{"formula": "YCoRuGe2", "sg": "I-4m2", "xc": "rev-vdW-DF2", "remark": "doubtful: it includes the strain energy of another functional's geometry", "formation energy [eV/atom]": -0.6}